Calculated properties

| Compound | Symmetry | System | Theory | Remark | γ_surf [J/m2] |
|---|---|---|---|---|---|
| I2 Rb1 Tl1 (10-10) | R-3m, rhombohedral | 5.8 Å thick film | DFT-r2SCAN | doubtful: a label or description may not fit the structure that was computed | 0.17 |
| As1 Ga2 In1 N2 (1 0 0) | Imm2, orthorhombic | 3.4 Å thick film | r²SCAN+SOC | doubtful: it includes the strain energy of another functional's geometry | 0.50 |
| Ba1 Cl1 N1 Sr1 (11-20) | R3m, rhombohedral | 11.8 Å thick film | DFT-PBEsol | - | 0.58 |
| Hf1 N5 Y4 (1 1 0) | I4/m, tetragonal | 5.3 Å thick film | DFT-HSE06 | doubtful: it includes the strain energy of another functional's geometry | 1.84 |
| Ag2 Al2 Ba1 (1 0 0) | P4/nmm, tetragonal | 6.9 Å thick film | WC | doubtful: it includes the strain energy of another functional's geometry | 0.91 |
| La2NiAgZn | P21/m | (001) surface, 13.8 Å film | r²SCAN+rVV10 | - | 0.92 |
| Al1 C1 Nb1 Zr1 (11-20) | P-6m2, hexagonal | 4.8 Å thick film | SevenNet-l3i5 (machine-learned potential) | - | 2.05 |
| In5 Nb2 (1 0 0) | P4/mbm, tetragonal | 10.0 Å thick film | DFT-PBEsol | - | 1.45 |
| Co1 Ga1 Ge1 (1 0 0) | P4/nmm, tetragonal | 3.9 Å thick film | DFT (LDA) | doubtful: it includes the strain energy of another functional's geometry | 1.66 |
| Pt4 Rh3 Ru2 (0 0 1) | C2/m, monoclinic | 11.6 Å thick film | DFT-PBEsol | - | 2.25 |
| Ag7 Pd5 (1 0 0) | C2/m, monoclinic | 6.4 Å thick film | EAM (force field) | - | 1.27 |
| ZnV2O6 | Amm2 | (110) surface, 7.4 Å film | DFT-r2SCAN | - | 0.36 |
| Ir1 Si1 Ta1 (1 1 0) | Pnma, orthorhombic | 4.9 Å thick film | DFT-PBEsol | - | 2.60 |
| Ag1 Ni1 Ti1 (1 1 0) | I4mm, tetragonal | 13.4 Å thick film | DFT (LDA) | doubtful: it includes the strain energy of another functional's geometry | 1.89 |
| Al2 As3 In1 (0 1 0) | Cc, monoclinic | 12.3 Å thick film | PET-OMat-S (machine-learned potential) | - | 0.58 |
| Cs2 Ge3 Te5 (0 1 0) | C2/m, monoclinic | 4.3 Å thick film | PET-OMat-S+D3(BJ) (machine-learned potential) | - | 0.26 |
| nickel disulfide (NiS2) | Pnnm, orthorhombic | (1 0 0) surface, 4.5 Å thick film | DFT-r2SCAN | - | 0.72 |
| BaTiO3 | C2/m | (001) surface, 12.1 Å film | DFT-HSE06 | - | 0.66 |
| Hf2 N3 Ti2 (0 0 1) | C2/m, monoclinic | 15.2 Å thick film | SevenNet-0 (machine-learned potential) | - | 1.52 |
| O4 Sb1 Sc1 (0 0 1) | P21/c, monoclinic | 13.2 Å thick film | DFT-PBEsol | - | 1.41 |
| Co1 P1 Te1 (0 0 1) | P21/c, monoclinic | 11.5 Å thick film | DFT-HSE06 | doubtful: it includes the strain energy of another functional's geometry | 0.91 |
| Ir1 Rh1 W2 (1 0 0) | I4/mmm, tetragonal | 9.7 Å thick film | BLYP | doubtful: it includes the strain energy of another functional's geometry | 2.66 |
| dimagnesium carbide (Mg2C) | Fm-3m, cubic | (1 1 0) surface, 3.8 Å thick film | DFT-PBEsol | - | 1.27 |
| CoSn | P63/mmc | (10-10) surface, 13.3 Å film | MACE-MPA-0 (machine-learned potential) | - | 1.14 |
| cobalt phosphosulfide (CoPS) | Pmn21, orthorhombic | (0 1 0) surface, 17.5 Å thick film | r²SCAN+rVV10 | - | 1.91 |
| Co1 Ni3 Pt1 (11-20) | R3m, rhombohedral | 6.4 Å thick film | EAM (force field) | - | 2.27 |
| Bi2 O2 Se3 Sr2 (0 1 0) | C2/m, monoclinic | 6.1 Å thick film | DFT-r2SCAN | - | 0.86 |
| scandium monogermanide (ScGe) | I41/amd, tetragonal | (1 0 1) surface, 7.6 Å thick film | PET-OMAD-S (machine-learned potential) | - | 1.48 |
| Hf5Ga | Cmmm | (010) surface, 13.1 Å film | PET-MAD-S 1.6 (machine-learned potential) | - | 2.16 |
| K1 P2 Rh2 (1 0 0) | I4/mmm, tetragonal | 7.8 Å thick film | DFT-HSE06 | doubtful: it includes the strain energy of another functional's geometry | 1.08 |
| Ba1 Ga1 Ir1 O6 (11-20) | P312, trigonal | 7.8 Å thick film | DFT-r2SCAN | - | 0.63 |
| O4 Ti1 V1 (0 1 0) | Imm2, orthorhombic | 9.4 Å thick film | SOGGA | doubtful: it includes the strain energy of another functional's geometry | 0.67 |